Computed values

* monoclinic hafnium oxide, Ni_i, charge +1, spin 1/2, about Ci symmetry, nucleus: Hf with 7 O at 2.04 to 2.25 Å, 3.78 Å from the atom with the most spin, mean of 2 alike: DD-PBE0 on HSE06 geometries (remark: hardly checked against measurements for such a metal; the isotropic part lacks core polarization) isotropic component of the ¹⁷⁷Hf hyperfine tensor 1.31 MHz, ¹⁷⁷Hf anisotropic hyperfine parameter b (A∥ = a + 2b) 0.33 MHz